When C7H3NO4Pb (P21/c, monoclinic) is calculated with r²SCAN+rVV10, the 2p orbital population per O atom (occupied states) is 4.7, the oxygen 2p band centre (filled states only, valence band top at zero) is -3.08 eV, the 2p orbital population per N atom (occupied states) is 3.5, the nitrogen 2p band centre (filled states only, valence band top at zero) is -4.44 eV, the 1s orbital population per H atom (occupied states) is 0.7 and the hydrogen 1s band centre (filled states only, valence band top at zero) is -5.97 eV. When Ni6PSc12 (Im-3, cubic) is calculated with DFT-r2SCAN, the 3d orbital population per Sc atom (occupied states) is 1.9, the mean energy of the filled scandium 3d states measured from the Fermi level is -1.50 eV, the 3d orbital population per Ni atom (occupied states) is 8.9, the mean energy of the filled nickel 3d states measured from the Fermi level is -2.22 eV, the 3p orbital population per P atom (occupied states) is 4.2 and the mean energy of the filled phosphorus 3p states measured from the Fermi level is -3.49 eV. We ran DFT-r2SCAN on Ir2La6Ni (P21/c, monoclinic) and found that its 5d orbital population per La atom (occupied states) is 2.2, its mean energy of the filled lanthanum 5d states measured from the Fermi level is -1.84 eV, its 4f orbital population per La atom (occupied states) is 0.2, its mean energy of the filled lanthanum 4f states measured from the Fermi level is -1.93 eV, its 3d orbital population per Ni atom (occupied states) is 8.8 and its mean energy of the filled nickel 3d states measured from the Fermi level is -2.29 eV. We ran DFT-r2SCAN on AsGaSc2 (Cmcm, orthorhombic) and found that its 3d orbital population per Sc atom (occupied states) is 1.8, its mean energy of the filled scandium 3d states measured from the Fermi level is -2.10 eV, its 4s orbital population per Ga atom (occupied states) is 1.1, its mean energy of the filled gallium 4s states measured from the Fermi level is -6.44 eV, its 4p orbital population per Ga atom (occupied states) is 2.6 and its mean energy of the filled gallium 4p states measured from the Fermi level is -2.23 eV. When Cu2Pa3Si4 (C2/m, monoclinic) is calculated with DFT-r2SCAN, the 3p orbital population per Si atom (occupied states) is 2.7 and the mean energy of the filled silicon 3p states measured from the Fermi level is -3.49 eV. We ran DFT-r2SCAN on GaIn4Zr5 (P4/mmm, tetragonal) and found that its 4d orbital population per Zr atom (occupied states) is 3.1, its mean energy of the filled zirconium 4d states measured from the Fermi level is -1.61 eV, its 5s orbital population per In atom (occupied states) is 1.1, its mean energy of the filled indium 5s states measured from the Fermi level is -6.15 eV, its 5p orbital population per In atom (occupied states) is 2.3 and its mean energy of the filled indium 5p states measured from the Fermi level is -2.78 eV. We ran r²SCAN+rVV10 on Cs2Se2TeTi (Cmcm, orthorhombic) and found that its 5p orbital population per Te atom (occupied states) is 4.9, its tellurium 5p band centre (filled states only, valence band top at zero) is -1.10 eV, its 4p orbital population per Se atom (occupied states) is 4.8 and its selenium 4p band centre (filled states only, valence band top at zero) is -2.02 eV. When O6PdSe2 (P21/c, monoclinic) is calculated with DFT-r2SCAN, the 4d orbital population per Pd atom (occupied states) is 7.9, the palladium 4d band centre (filled states only, valence band top at zero) is -3.71 eV, the 4p orbital population per Se atom (occupied states) is 2.1, the selenium 4p band centre (filled states only, valence band top at zero) is -4.86 eV, the 2p orbital population per O atom (occupied states) is 4.8 and the oxygen 2p band centre (filled states only, valence band top at zero) is -3.04 eV. When Cd2ZnTe3 (Cc) is calculated with r²SCAN+rVV10, the 5p orbital population per Te atom (occupied states) is 5.1 and the tellurium 5p band centre (filled states only, valence band top at zero) is -2.14 eV. We ran r²SCAN+rVV10 on NbPt2Se3 (P21/m, monoclinic) and found that its 5d orbital population per Pt atom (occupied states) is 8.8, its mean energy of the filled platinum 5d states measured from the Fermi level is -3.56 eV, its 4d orbital population per Nb atom (occupied states) is 4.1, its mean energy of the filled niobium 4d states measured from the Fermi level is -3.23 eV, its 4p orbital population per Se atom (occupied states) is 4.3 and its mean energy of the filled selenium 4p states measured from the Fermi level is -3.69 eV. When YScCTe (P63mc) is calculated with DFT-r2SCAN, the 5p orbital population per Te atom (occupied states) is 4.6 and the mean energy of the filled tellurium 5p states measured from the Fermi level is -3.22 eV. When CeO6Rb2Sb2 (C2/m, monoclinic) is calculated with r²SCAN+rVV10, the 5s orbital population per Sb atom (occupied states) is 1.4, the antimony 5s band centre (filled states only, valence band top at zero) is -5.98 eV, the 5p orbital population per Sb atom (occupied states) is 1.7, the antimony 5p band centre (filled states only, valence band top at zero) is -2.73 eV, the 2p orbital population per O atom (occupied states) is 4.9 and the oxygen 2p band centre (filled states only, valence band top at zero) is -1.85 eV. When In2IrLi (Fm-3m, cubic) is calculated with DFT-r2SCAN, the 5d orbital population per Ir atom (occupied states) is 8.3, the mean energy of the filled iridium 5d states measured from the Fermi level is -2.44 eV, the 5s orbital population per In atom (occupied states) is 1.1, the mean energy of the filled indium 5s states measured from the Fermi level is -6.43 eV, the 5p orbital population per In atom (occupied states) is 2.2 and the mean energy of the filled indium 5p states measured from the Fermi level is -3.68 eV. We ran DFT-r2SCAN on MgZnZr4 (P4/mmm, tetragonal) and found that its 4d orbital population per Zr atom (occupied states) is 3.2, its mean energy of the filled zirconium 4d states measured from the Fermi level is -1.50 eV, its 3d orbital population per Zn atom (occupied states) is 9.9 and its mean energy of the filled zinc 3d states measured from the Fermi level is -7.35 eV. When Ag2GaSnSr (I4mm, tetragonal) is calculated with DFT-r2SCAN, the 5s orbital population per Sn atom (occupied states) is 1.5, the mean energy of the filled tin 5s states measured from the Fermi level is -7.44 eV, the 5p orbital population per Sn atom (occupied states) is 3.4 and the mean energy of the filled tin 5p states measured from the Fermi level is -2.33 eV. When Ag2Zn3 (C2/m) is calculated with DFT-r2SCAN, the 4d orbital population per Ag atom (occupied states) is 9.9, the mean energy of the filled silver 4d states measured from the Fermi level is -5.41 eV, the 3d orbital population per Zn atom (occupied states) is 10 and the mean energy of the filled zinc 3d states measured from the Fermi level is -7.93 eV.